{"compound": "(101̄7) rhombohedral Tb₂OI₂ surface", "space_group": "R3̄m, no. 166", "method": "r2SCAN+rVV10", "vacuum work function [eV]": 2.72}